First-principles data

DFT-r2SCAN gives Ba2HfPbO6 (space group P4/mmm, No. 123) (+1.2% uniaxial strain parallel to [001]) an avg. transverse strain εT of -0.254 %.